Simulation summary

crystal & case & method & remark & base-10 logarithm of the uptake rate on W(110) relative to SiO2 at 150 °C & base-10 logarithm of the uptake rate on W(110) relative to SiO2 at 250 °C & base-10 logarithm of the uptake rate on W(110) relative to SiO2 at 350 °C \\
\hline
clean W(110) vs. amorphous SiO2 with 4.1 OH/nm² & initial uptake of tetrakis(dimethylamido)zirconium after the inhibitor bis(dimethylamino)dimethylsilane (100 Pa; a full layer wherever it stays), gas-phase precursor at a pressure of 10 Pa & transition-state theory on r2SCAN+rVV10 (no better than guessing on published processes) & this method missed its lab check on sticking probabilities; first steps on ideal surfaces, not a film's selectivity; one patch of a glass that a learned potential made; the slab has a lower form; this approach missed its lab check on selectivity; uptake on SiO2 may be too high; uptake on W(110) may be too high & -11.1 & -9.4 & -8.2 \\